When BaAgInTe3 (P21/m) is calculated with HSE, the calculated band gap is 1.0 eV.
We ran HSE on Cd2 Cl8 Na1 Sc1 (P2/m, monoclinic) and found that its calculated band gap is 4.8 eV.
When SrSn₂Cl₆·5H₂O (C2/c, monoclinic) is calculated with HSE, the calculated band gap is 4.8 eV.
When C2 Co1 Pu1 (Amm2, orthorhombic) is calculated with r²SCAN, the calculated band gap is 0.0 eV.